DFT results

Q: What does r2SCAN+rVV10 give for isolated Rh atom on free-standing monolayer h-BN with a 55-77 Stone-Wales defect (landing site when arriving from above) (remark: the atom heals the defect)?
A: The net Bader charge of Rh is 0.17 e, the Hirshfeld spin moment of Rh is 0.92 μB, the total magnetic moment is 1 μB, the shortest Rh–N distance d$_{min}$ is 2.18 angstrom and the shortest Rh–B distance d$_{min}$ is 2.19 angstrom.

Task: estimate the r2SCAN on r2SCAN+rVV10 geometries result for a surface Rh atom (bonded to 12 Rh; 2.2 Å below the surface's top heavy atom; one of 16 alike) of bare Rh(111).
Answer: initial-state Bader charge of Rh (no core hole) 0.06 e and Rh Bader charge (core-hole state, incl. hole charge) -0.09 e